First-principles data

Calculations on a Ga atom (bonded to 4 O; 3.80 Å from the defect) at interstitial H (charge -1; as H on metal; nearest metals Ga at 1.7 Å, In at 2.1 Å, Zn at 3.5 Å, Ga at 3.6 Å and Ga at 3.8 Å) in amorphous InGaZnO_x (In/Ga/Zn molar ratio 1/2/1) with HSE06 on r2SCAN geometries (remark: such values missed their lab check; a learned potential made the glass; usually not the lowest form at this charge; includes a lasting rearrangement of the glass) yield a ⁷¹Ga C_Q of -17.2 MHz.